Simulation summary

PET-OMat-S (machine-learned potential) predicts that W2S3Se (P3m1) (remark: doubtful: it includes the strain energy of another functional's geometry) has a ΔEf of -0.74 eV/atom. revTPSS predicts that monoclinic ZrV3Si4 (#6) (remark: doubtful: it includes the strain energy of another functional's geometry) has a ΔEf of -0.57 eV/atom. DFT-PBE predicts that orthorhombic BaCaPI (#25) has a ΔEf of -1.26 eV/atom. optB86b-vdW predicts that K4PCl (P-6m2) (remark: doubtful: it includes the strain energy of another functional's geometry) has a ΔEf of -0.84 eV/atom. DFT (r2SCAN) gives rhombohedral HfTiCN (#160) a ΔEf of -1.57 eV/atom. MACE-MPA-0 (machine-learned potential) predicts that tetragonal Mn3Cu3HgAl5 (#99) has a ΔEf of -0.16 eV/atom. r2SCAN+rVV10 gives hexagonal NbMoRh6 (#187) (remark: doubtful: it includes the strain energy of another functional's geometry) a ΔEf of -0.42 eV/atom. DFT-PBEsol predicts that ScAlO3 (R32) has a ΔEf of -3.30 eV/atom. DFT-PBEsol predicts that tetragonal Sr2TiPbO6 (#123) has a ΔEf of -2.45 eV/atom. DFT (LDA) gives Ni3ISn2N (R3m) (remark: doubtful: it includes the strain energy of another functional's geometry) a ΔEf of -0.07 eV/atom. DFT (r2SCAN) predicts that tetragonal BaPbHf2O6 (#123) (remark: doubtful: it includes the strain energy of another functional's geometry) has a ΔEf of -3.28 eV/atom. PBE+D3 predicts that rhombohedral In5PAs3Sb (#160) (remark: doubtful: it includes the strain energy of another functional's geometry) has a ΔEf of -0.20 eV/atom. MACE-MPA-0 (machine-learned potential) predicts that rhombohedral MgCuGaAl3O8 (#160) has a ΔEf of -2.56 eV/atom. MACE-MPA-0+D3(BJ) (machine-learned potential) gives monoclinic Y3AlO6 (#8) a ΔEf of -3.45 eV/atom. SevenNet-0 (machine-learned potential) predicts that tetragonal Pb2ZrNbO6 (#123) has a ΔEf of -2.18 eV/atom. DFT-PBE predicts that trirutile Cr2WO6 (ferromagnetic) (remark: doubtful: it includes the strain energy of another functional's geometry) has a ΔEf of -2.06 eV/atom.